Q: What does r2SCAN with semicore states give for an O atom (bonded to 1 In and 2 Ga at 1.85 to 2.14 Å) in non-crystalline In–Ga–Zn oxide with [In]:[Ga]:[Zn] = 1:4:1 (pristine, quenched model 7) (remark: such values missed their lab check; a learned potential made the glass)?
A: The ¹⁷O quadrupole coupling C_Q (eQV_zz/h) is 5.30 MHz.

Task: estimate the LAK on r2SCAN geometries result for an O atom (bonded to 1 In and 2 Ga; 3.84 Å from the defect) at interstitial H (charge -1; as H on metal; nearest metals Ga at 1.6 Å, Ga at 2.9 Å, In at 3.4 Å, In at 3.4 Å and Ga at 3.5 Å) in amorphous InGaO_x (In/Ga = 1/5) (remark: such values missed their lab check; a learned potential made the glass; usually not the lowest form at this charge).
Answer: ¹⁷O quadrupole coupling C_Q (eQV_zz/h) 5.71 MHz